Computed values

At the DFT-r2SCAN level, the (Bi_Si–Au_Si) defect complex in diamond cubic silicon (space group Fd-3m) (spin-polarized, total moment 0 μB at charge state 0 and 1 μB at charge state -1) (remark: the spin is unsure) shows a mass-weighted structural difference ΔQ = (Σ mi ΔR_i²)^½ between charge states 0 and -1 of 2.04 amu^½ Å and a maximum atomic displacement between charge states 0 and -1 of 0.08 Å.

At the DD-r2SCAN level, Al on Ga's site next to Fe on Ga's site in wurtzite GaN (space group P63mc) (net spin 5 μB at charge 0 and 4 μB at charge -1) shows a mass-weighted structural difference ΔQ = (Σ mi ΔR_i²)^½ between charge states 0 and -1 of 0.92 amu^½ Å and a maximum atomic displacement between charge states 0 and -1 of 0.09 Å.

At the DD-r2SCAN level, a Ni_i center in alpha-alumina (spin-polarized, total moment 1 μB at charge state +3 and 2 μB at charge state +2) shows a mass-weighted structural difference ΔQ = (Σ mi ΔR_i²)^½ between charge states +3 and +2 of 1.45 amu^½ Å and a maximum atomic displacement between charge states +3 and +2 of 0.13 Å.

At the DFT-HSE06 level, N_O near the a-HfO2/a-InGa3Zn2O8 interface (mixed Ga/In coordination (2 Ga, 1 In), 2.3 Å inside a-InGa3Zn2O8 from interface 1) (remark: one site in one model; the glass itself may hold the carrier; includes a wider rearrangement of the stack; not converged with the cell's size; this method missed its lab check; includes rebonding) shows a mass-weighted atomic displacement on charge capture or emission, ΔQ (+1/0) of 11.2 amu^½ Å.

According to HISS, P on Si's site next to a vacancy of Si in alpha-quartz SiO2 (space group P3221) (net spin 1 μB at charge -2 and 0 μB at charge -3, in a metastable form at charge -2) (remark: one charge is never the lowest (negative U); an unsure charge correction) has a mass-weighted structural difference ΔQ = (Σ mi ΔR_i²)^½ between charge states -2 and -3 of 3.88 amu^½ Å and a maximum atomic displacement between charge states -2 and -3 of 0.32 Å.

At the HISS level, a Mg_Sn center in rutile tin dioxide (spin-polarized, total moment 3 μB at charge state +1 and 2 μB at charge state 0) (remark: the same atoms are lower as another defect; the spin is unsure) shows a mass-weighted structural difference ΔQ = (Σ mi ΔR_i²)^½ between charge states +1 and 0 of 2.80 amu^½ Å and a maximum atomic displacement between charge states +1 and 0 of 0.20 Å.

According to DFT-HSE06, the (Zr_Hf–La_Hf) defect complex in monoclinic hafnium oxide (spin-polarized, total moment 3 μB at charge state +2 and 2 μB at charge state +1) has a mass-weighted structural difference ΔQ = (Σ mi ΔR_i²)^½ between charge states +2 and +1 of 3.27 amu^½ Å and a maximum atomic displacement between charge states +2 and +1 of 0.14 Å.

According to HISS, In on Zn's site next to a vacancy of Zn in wurtzite ZnO (space group P63mc) (net spin 2 μB at charge +1 and 1 μB at charge 0) has a mass-weighted structural difference ΔQ = (Σ mi ΔR_i²)^½ between charge states +1 and 0 of 2.75 amu^½ Å and a maximum atomic displacement between charge states +1 and 0 of 0.18 Å.

According to DFT-HSE06, the (O_N–Al_Si) defect complex in β-silicon nitride (3-fold Si-coordinated N site, mean distance 1.73 Å, total magnetic moment 0 μB for q = 0 and 1 μB for q = -1) (remark: one charge is never the lowest (negative U)) has a mass-weighted structural difference ΔQ = (Σ mi ΔR_i²)^½ between charge states 0 and -1 of 5.93 amu^½ Å and a maximum atomic displacement between charge states 0 and -1 of 1.07 Å.

According to DFT-HSE06, the (H_i–W_Hf) defect complex in ordered Hf0.5Zr0.5O2 (space group Pc) (spin-polarized, total moment 2 μB at charge state +1 and 1 μB at charge state 0, not the lowest-energy structure but a metastable one at charge state 0) has a mass-weighted structural difference ΔQ = (Σ mi ΔR_i²)^½ between charge states +1 and 0 of 2.95 amu^½ Å and a maximum atomic displacement between charge states +1 and 0 of 0.20 Å.

At the DFT-r2SCAN level, a Fe_Zn center in zinc-blende ZnSe (space group F-43m) (spin-polarized, total moment 5 μB at charge state +1 and 4 μB at charge state 0) shows a mass-weighted structural difference ΔQ = (Σ mi ΔR_i²)^½ between charge states +1 and 0 of 1.57 amu^½ Å and a maximum atomic displacement between charge states +1 and 0 of 0.05 Å.

At the DFT-HSE06 level, Zn on Hf's site near the interface of amorphous HfO2 on amorphous InGaZnO4 (1.3 Å into the amorphous HfO2 from interface 2, at a site bonded to 6 O) (remark: one site in one model; includes a wider rearrangement of the stack; involves a charge at which the stack's own anions bond to each other; this method missed its lab check; includes rebonding) shows a mass-weighted atomic displacement on charge capture or emission, ΔQ (0/-2) of 14.2 amu^½ Å.

At the DD-r2SCAN level, an Al_As center in B3 aluminum arsenide (spin-polarized, total moment 0 μB at charge state +4 and 1 μB at charge state +3) (remark: one charge is never the lowest (negative U)) shows a mass-weighted structural difference ΔQ = (Σ mi ΔR_i²)^½ between charge states +4 and +3 of 3.39 amu^½ Å and a maximum atomic displacement between charge states +4 and +3 of 0.44 Å.

According to DFT-HSE06, a Pb_Ga center in β-gallium oxide (6-fold O-coordinated Ga site, mean distance 2.00 Å, total magnetic moment 1 μB for q = 0 and 0 μB for q = -1) (remark: one charge is never the lowest (negative U)) has a mass-weighted structural difference ΔQ = (Σ mi ΔR_i²)^½ between charge states 0 and -1 of 2.23 amu^½ Å and a maximum atomic displacement between charge states 0 and -1 of 0.20 Å.

At the HISS level, Hg on Ti's site in rutile TiO2 (space group P42/mnm) (net spin 0 μB at charge 0 and 1 μB at charge -1, in a metastable form at charge -1) (remark: one charge is never the lowest (negative U); depends on the cell's size) shows a mass-weighted structural difference ΔQ = (Σ mi ΔR_i²)^½ between charge states 0 and -1 of 1.39 amu^½ Å and a maximum atomic displacement between charge states 0 and -1 of 0.11 Å.

At the DFT-HSE06 level, arsenic vacancy near the HfO2/GaAs(110) interface (5.0 Å from interface 1 toward the GaAs bulk, top (110) GaAs/HfO2 boundary, bonds to 4 Ga) (remark: one site in one model; the defect moves or rebonds away from this site; this method missed its lab check; includes rebonding) shows a mass-weighted atomic displacement on charge capture or emission, ΔQ (-1/-3) of 22.4 amu^½ Å.